Calculated properties

With HSE06, we obtain for a pair made of a zirconium dopant on an aluminum site and a nitrogen self-interstitial in w-aluminium nitride (in its lowest form at each charge) (remark: not checked against measurements) a formation energy relative to the unstrained crystal at +1.5% hydrostatic volume strain, charge +1, Fermi energy at the valence band edge of -355 meV, an E_form(ε_biax = +2%) − E_form(ε_biax = 0), (001) plane, q = +1, EF = EV of -759 meV, a formation energy at -1% strain under [100] uniaxial stress relative to the unstrained crystal, charge state +1, energetically most favourable orientation, Fermi level at the valence band maximum of 62 meV and a formation energy at +1% strain under [100] uniaxial stress relative to the unstrained crystal, charge state +1, energetically most favourable orientation, Fermi level at the valence band maximum of -176 meV.

Calculations on a vacancy of Se next to a vacancy of Zn in zinc-blende ZnSe in F-43m (in its lowest form at each charge) with HSE06 (remark: a charge isn't stable at this strain; not checked against measurements) yield a formation energy relative to the unstrained crystal at +1.5% hydrostatic volume strain, charge -2, Fermi energy at the valence band edge of 206 meV and an E_f(ε) − E_f(0) for charge state q = -2 with EF at the VBM, biaxial strain ε = +2% in the (001) plane, most favorable orientation of 13 meV.